Computed values

Task: estimate the r²SCAN+rVV10 result for a Vac_V^× center in O6 Sn1 V2 (space group P-31m) (27 atoms per supercell, pure elements as reference) (remark: doubtful: it includes the strain energy of another functional's geometry).
Answer: defect formation energy 5.3 eV